When rhombohedral Ca3SeO6 (R-3) is calculated with PBE0, the average volume per atom is 12 Å3/atom. We ran SevenNet-0 (machine-learned potential) on tetragonal La4P3Se (I4/mmm) and found that its average volume per atom is 28 Å3/atom.